{"formula": "a-In–Ga–Zn–O with cation ratio In:Ga:Zn = 2:1:3", "case": "In atom (neighbours O at 2.15, 2.18, 2.20 and 2.21 Å; H at 1.74 Å; nearest metal Zn at 3.00 Å; 1.74 Å from the defect) at an O vacancy holding two H (charge 0; as two H on metals; the missing O was bonded to 4 In; nearest metals In at 2.2 Å, In at 2.3 Å, In at 2.4 Å, In at 2.8 Å and Zn at 3.0 Å)", "xc": "r2SCAN ΔSCF", "remark": "not checked against measurements; a learned potential made the glass", "In 3d BE shift vs. mean In BE of the defect-free film [eV]": -0.02}
{"formula": "amorphous indium zinc oxide with an atomic In:Zn ratio of 2:1", "case": "In atom (neighbours O at 2.03, 2.12, 2.18, 2.24 and 2.26 Å; nearest metal In at 3.08 Å; 3.99 Å from the defect) at an O vacancy (charge +2; the missing O was bonded to 3 In and 1 Zn; nearest metals Zn at 2.1 Å, In at 2.4 Å, In at 2.5 Å, In at 3.0 Å and Zn at 3.7 Å)", "xc": "LAK ΔSCF on r2SCAN geometries", "remark": "not checked against measurements; a learned potential made the glass; includes a lasting rearrangement of the glass; without the cell's charged background, about 0.2 eV higher per unit of positive charge", "In 3d BE shift vs. mean In BE of the defect-free film [eV]": 0.13}
{"formula": "a-In–Ga–Zn–O with cation ratio In:Ga:Zn = 2:1:2", "case": "In atom (with a share of the trapped electrons; neighbours O at 2.14, 2.15 and 2.35 Å; nearest metal Zn at 2.71 Å; 3.26 Å from the defect) at interstitial H (charge -1; as a hydroxyl; nearest metals Ga at 2.3 Å, Zn at 2.4 Å, In at 2.9 Å, Zn at 3.1 Å and In at 3.3 Å)", "xc": "LAK ΔSCF on r2SCAN geometries", "remark": "not checked against measurements; a learned potential made the glass; the structure isn't a minimum in HSE06; metals trap two of the electrons, and in HSE06 such forms are almost never as stable as charge +1; includes a lasting rearrangement of the glass; without the cell's charged background, about 0.2 eV higher per unit of positive charge", "In 3d BE shift vs. mean In BE of the defect-free film [eV]": -0.34}
{"formula": "amorphous In-Ga-Zn oxide (In:Ga:Zn = 4:1:1)", "case": "In atom (with a share of the trapped electrons; neighbours O at 2.11, 2.12, 2.17 and 2.17 Å; nearest metal In at 2.94 Å; 1.87 Å from the defect) at an O vacancy (charge 0; the missing O was bonded to 2 In and 1 Ga; nearest metals In at 1.3 Å, In at 1.9 Å, Ga at 2.6 Å, Zn at 3.1 Å and In at 3.9 Å)", "xc": "HSE06 ΔSCF on r2SCAN geometries", "remark": "not checked against measurements; a learned potential made the glass", "In 3d BE shift vs. mean In BE of the defect-free film [eV]": -0.43}
{"formula": "a-In–Ga–Zn–O with cation ratio In:Ga:Zn = 3:2:1", "case": "In atom (neighbours O at 2.03, 2.07, 2.20 and 2.21 Å; H at 1.86 Å; nearest metal Ga at 3.10 Å; 1.86 Å from the defect) at interstitial H (charge -1; as H on metal; nearest metals In at 1.9 Å, In at 2.2 Å, In at 2.7 Å, In at 2.8 Å and Ga at 2.9 Å)", "xc": "HSE06 ΔSCF on r2SCAN geometries", "remark": "not checked against measurements; a learned potential made the glass; usually not the lowest form at this charge; without the cell's charged background, about 0.2 eV higher per unit of positive charge", "In 3d BE shift vs. mean In BE of the defect-free film [eV]": -0.13}
{"formula": "In₂O₃ (amorphous)", "case": "In atom (with a share of the trapped electrons; neighbours O at 2.08, 2.09, 2.15 and 2.47 Å; nearest metal In at 2.82 Å; 4.18 Å from the defect) at interstitial H (charge -1; as a hydroxyl; nearest metals In at 2.5 Å, In at 2.6 Å, In at 2.8 Å, In at 2.9 Å and In at 3.3 Å)", "xc": "LAK ΔSCF on r2SCAN geometries", "remark": "not checked against measurements; a learned potential made the glass; it may ionize in a larger cell; metals trap two of the electrons, and in HSE06 such forms are almost never as stable as charge +1; without the cell's charged background, about 0.2 eV higher per unit of positive charge", "In 3d BE shift vs. mean In BE of the defect-free film [eV]": -0.34}
{"formula": "a-In–Ga–Zn–O with cation ratio In:Ga:Zn = 10:1:1", "case": "In atom (neighbours O at 2.08, 2.10, 2.17, 2.19 and 2.23 Å; nearest metal Zn at 3.15 Å; 2.33 Å from the defect) at an O vacancy (charge +2; the missing O was bonded to 2 In and 1 Zn; nearest metals Zn at 1.9 Å, In at 2.2 Å, In at 2.3 Å, In at 3.2 Å and In at 3.5 Å)", "xc": "LAK ΔSCF on r2SCAN geometries", "remark": "not checked against measurements; a learned potential made the glass; without the cell's charged background, about 0.2 eV higher per unit of positive charge", "In 3d BE shift vs. mean In BE of the defect-free film [eV]": 0.43}
{"formula": "a-In–Ga–Zn–O with cation ratio In:Ga:Zn = 2:3:1", "case": "In atom (neighbours O at 2.08, 2.11, 2.16, 2.40 and 2.60 Å; H at 1.80 Å; nearest metal Zn at 3.05 Å; 1.8 Å from the defect) at interstitial H (charge -1; as H on metal; nearest metals In at 1.8 Å, Zn at 1.9 Å, Ga at 2.3 Å, In at 2.6 Å and In at 3.5 Å)", "xc": "HSE06 ΔSCF on r2SCAN geometries", "remark": "not checked against measurements; a learned potential made the glass; usually not the lowest form at this charge; includes a lasting rearrangement of the glass; without the cell's charged background, about 0.2 eV higher per unit of positive charge", "In 3d BE shift vs. mean In BE of the defect-free film [eV]": 0.14}
{"formula": "a-In–Ga–Zn–O with cation ratio In:Ga:Zn = 4:2:3", "case": "In atom (with a share of the trapped electrons; neighbours O at 2.15, 2.17, 2.18, 2.22 and 2.38 Å; nearest metal In at 3.16 Å; 1.99 Å from the defect) at an O vacancy holding one H (charge -1; as H on metal; the missing O was bonded to 3 In and 1 Zn; nearest metals In at 2.0 Å, In at 2.0 Å, Zn at 2.3 Å, In at 2.7 Å and Zn at 3.2 Å)", "xc": "r2SCAN ΔSCF", "remark": "not checked against measurements; a learned potential made the glass; it may ionize in a larger cell; metals trap two of the electrons, and in HSE06 such forms are almost never as stable as charge +1; without the cell's charged background, about 0.2 eV higher per unit of positive charge", "In 3d BE shift vs. mean In BE of the defect-free film [eV]": -0.89}
{"formula": "amorphous indium gallium oxide with an atomic In:Ga ratio of 2:1", "case": "In atom (with a share of the trapped electrons; neighbours O at 2.10, 2.18 and 2.40 Å; H at 2.11 Å; nearest metal In at 2.82 Å; 1.4 Å from the defect) at an O vacancy with one H 2.6 Å away (charge -1; as H on metal; the missing O was bonded to 2 In and 1 Ga; the metals nearest to the vacant site are In at 1.4 Å, In at 1.9 Å, Ga at 2.2 Å, In at 3.4 Å and In at 3.4 Å)", "xc": "r2SCAN ΔSCF", "remark": "not checked against measurements; a learned potential made the glass; metals trap two of the electrons, and in HSE06 such forms are almost never as stable as charge +1; without the cell's charged background, about 0.2 eV higher per unit of positive charge", "In 3d BE shift vs. mean In BE of the defect-free film [eV]": -0.17}
{"formula": "amorphous HfO₂ film on amorphous InGa₃Zn₂O₈", "case": "In atom (bonded to 4 O at 2.02 to 2.15 Å; 2.9 Å from the defect's centre; 2.5 Å into the amorphous InGa3Zn2O8 from the interface) at an O vacancy with added N (charge +4; spin moment 1 μB; at the interface) in a stack", "xc": "HSE06 ΔSCF", "remark": "atoms' shifts narrowly missed their lab check; one small model of the interface; the mean of any spin-split line; includes a wider rearrangement of the stack; atoms move off their sites", "In 3d core-level shift (CLS) referenced to the same atom in the defect-free cell [eV]": 0.72}
{"formula": "amorphous indium zinc oxide with an atomic In:Zn ratio of 1:1", "case": "In atom (with a share of the trapped electrons; neighbours O at 2.15, 2.26, 2.28 and 2.31 Å; nearest metal Zn at 2.63 Å; 3.48 Å from the defect) at interstitial H (charge -1; as a hydroxyl; nearest metals Zn at 2.5 Å, Zn at 2.5 Å, In at 2.6 Å, In at 2.9 Å and In at 3.1 Å)", "xc": "LAK ΔSCF on r2SCAN geometries", "remark": "not checked against measurements; a learned potential made the glass; it may ionize in a larger cell; metals trap two of the electrons, and in HSE06 such forms are almost never as stable as charge +1; includes a lasting rearrangement of the glass; without the cell's charged background, about 0.2 eV higher per unit of positive charge", "In 3d BE shift vs. mean In BE of the defect-free film [eV]": -0.25}